Calculated properties

formula	space group	case	theory	remark	net spin moment of the cell [μB]	largest spin moment on one atom [μB]
Ni₅Sn	R32	Zn at the Ni position (next to 9 Ni and 3 Sn), on 1 of 20 sublattice sites	DFT (LDA)	doubtful: the run may have ended in a false, metastable or unconverged electronic or spin state	0.039	0.004